- O₆PbSnTi₂ in Pmm2, No. 25: GGA-PBE electronic density of states near the Fermi level (within about 0.2 eV) 0.328 states/eV per atom, spin polarisation near the Fermi level 0.87 %, maximum spin magnetic moment on a single atom 0.360 μB